[PBEsol] Ti3Ta2 (space group P3m1): E_f = 0.13 eV atom⁻¹
[SevenNet-0 (machine-learned potential)] L21 NbRu2Al: E_f = -0.61 eV atom⁻¹